hydroxylated α-Al$_2$O$_3$(0001) slab carrying 15.3 bridging OH groups per square nanometre, reaction O-H* + O-Sn(OH)3* → (O)2Sn(OH)2* + H2O (condensation; following O-H* + SnCl4 → O-SnCl3* + HCl and then O-SnCl3* + H2O → O-SnCl2(OH)* + HCl and then O-SnCl2(OH)* + H2O → O-SnCl(OH)2* + HCl and then O-SnCl(OH)2* + H2O → O-Sn(OH)3* + HCl; the grafted Sn is bonded to one O and two OH of the surface), in-plane supercell area of 1.37 nm² | r2SCAN+rVV10 | highest occupied level of the slab (before the step, relative to vacuum) -5.94 eV | lowest unoccupied level of the slab (before the step, relative to vacuum) -1.13 eV | change in the cell's outward dipole (at the transition state, from the surface before the step) -0.01 e Å
Ge(100)-(2×1):I with one I per dimer atom, etch step (*Ge)2(*GeI)GeI + HCl(g) → (*Ge)2GeICl + *GeHI (HCl breaking the Ge-Ge dimer bond), simulation cell of 1.28 nm² | r2SCAN+rVV10 (remark: its k-points omit Γ, so the gap may be too wide) | highest occupied level of the slab (before the step, relative to vacuum) -5.55 eV | lowest unoccupied level of the slab (before the step, relative to vacuum) -4.42 eV